* hexagonal delafossite copper scandium oxide: r2SCAN net moment 0.00 μB/atom
* Ca2ZnGe3 (P63/mmc): r2SCAN density 4.52 g/cm³, energy above competing phases 17 meV/atom, cohesive energy 3.45 eV/atom, states at Fermi level 0.11 per eV per atom
* Th3GeSi (Cmmm): r2SCAN density 10.12 g/cm³, energy above competing phases 1 meV/atom, cohesive energy 5.99 eV/atom, states at Fermi level 0.82 per eV per atom
* AcAlO3 (Pm-3m): HSEsol volume 11.2 Å³/atom